NH2/NH-terminated β-Si3N4(0001) with 6.0 NH2 nm⁻² and 6.0 NH nm⁻², surface N atom (bonded to H and Si, and to Hf of the adsorbate; accepting an H bond from N, donating an H bond to N; 0.1 Å above the adsorbate-free surface's top heavy atom) beside the adsorbed product of the step N-H* + Hf(MeCp)2Me(OMe) → N-Hf(MeCp)2(OMe)* + CH4, coverage 0.67 per nm²; PBEsol ΔSCF on r2SCAN+rVV10 geometries (remark: its lab check passed, but had no case like this; the product may have lower forms); N 1s XPS binding energy referred to the vacuum level of the surface before adsorption and calibrated to a single measured peak: 400.50 eV; XPS chemical shift of N 1s from the substrate component: -0.05 eV
α-cristobalite SiO2(101) with 4.9 Q³ silanols/nm², N atom (in a molecule with no bond to the surface; bonded to 2 N; accepting 2 H bonds from O) of intact adsorbed benzotriazole, coverage 0.61 per nm²; r2SCAN ΔSCF on r2SCAN+rVV10 geometries (remark: its lab check passed, but had no case like this); N 1s XPS binding energy referred to the vacuum level of the surface before adsorption and calibrated to a single measured peak: 406.34 eV